DFT results

PbZn2O3 (Immm) by DFT (LDA) → incompressibility 156 GPa
tetragonal BeZn3N2O (P4/mmm, No. 123) by DFT-HSE06 → incompressibility 155 GPa